{"compound": "In-Ga-Zn oxide (amorphous, 1:1:4 metal atomic ratio)", "system": "12 non-hydroxyl O atoms (those within 4 Å of the defect) at interstitial H (charge -1; as a hydroxyl; nearest metals Zn at 2.3 Å, Zn at 2.5 Å, Zn at 2.5 Å, Zn at 2.6 Å and Ga at 2.9 Å)", "method": "r2SCAN meta-GGA", "remark": "not checked against measurements; a learned potential made the glass; it may ionize in a larger cell; metals trap two of the electrons, and in HSE06 such forms are almost never as stable as charge +1; includes a lasting rearrangement of the glass; without the cell's charged background, about 0.2 eV higher per unit of positive charge", "mean initial-state chemical shift in O 1s binding energy with respect to the same sites in the defect-free host [eV]": -0.11}
{"compound": "Ga₂O₃ with an amorphous structure", "system": "13 O atoms (those within 4 Å of the defect) at interstitial H (charge -1; as H on metal; nearest metals Ga at 1.5 Å, Ga at 2.5 Å, Ga at 2.8 Å, Ga at 3.0 Å and Ga at 3.2 Å)", "method": "r2SCAN meta-GGA", "remark": "not checked against measurements; a learned potential made the glass; usually not the lowest form at this charge; includes a lasting rearrangement of the glass; without the cell's charged background, about 0.2 eV higher per unit of positive charge", "mean initial-state chemical shift in O 1s binding energy with respect to the same sites in the defect-free host [eV]": -0.20}